Simulation summary

Formula, Space group, Case, Functional, Remark, Result, measured
tristrontium aluminate (Sr₃Al₂O₆), I4/mmm, +2.4% biaxial strain in the (100) plane, HSE, -, calculated E_g^dir 3.770 eV, unstrained Sr3Al2O6 (Pa-3): band gap 6.3 eV
corundum-type Mg₄Ta₂O₉, P3̄c1, +1% biaxial strain in the (11-20) plane, HSEsol, -, calculated E_g^dir 5.843 eV, -
C₁₀H₄Cl₂N₄S₄, P2₁/c, -, vdW-DF2, -, calculated E_g^dir 1.498 eV, -
Cu₂CdGeTe₄, I4̄, "-4.5% biaxial strain in the (001) plane, other dimensions held", HSEsol, -, calculated E_g^dir 0.621 eV, -
Ta₃SBr₇, Cm, -1.5% uniaxial strain along [010], HSE06+D3(BJ), -, calculated E_g^dir 1.636 eV; median of the energy distribution of optical transitions 6.494 eV, -
Hf₂Te₃OCl₄, Cm, -, GW (G0W0@r²SCAN), -, calculated E_g^dir 2.377 eV, -
B₃N₂P, Fmm2, at 2 GPa, PBE0, -, calculated E_g^dir 2.040 eV; median of the energy distribution of optical transitions 7.110 eV, -
CCl₂Se₄, Pna2₁, -, r²SCAN+D3(BJ), doubtful: it relaxed to a cell whose proportions differ from the given one's by over 8%, calculated E_g^dir 1.812 eV, -
ZrTi₂Pt₃Si₃, P3m1, +1% biaxial strain in the (0001) plane, M08-SO, -, calculated E_g^dir 4.245 eV, -
SrCu2GeS4, P3221, -, HSE, -, calculated E_g^dir 2.497 eV; median of the energy distribution of optical transitions 6.606 eV, -
MgZnPbTiO₆, R3, on the lattice of MgZnPbMnO6, HSE, -, calculated E_g^dir 3.594 eV, -
ordered Ga₀.₅Al₀.₅P₀.₅Sb₀.₅, Pmc2₁, -, r²SCAN, -, calculated E_g^dir 0.567 eV, -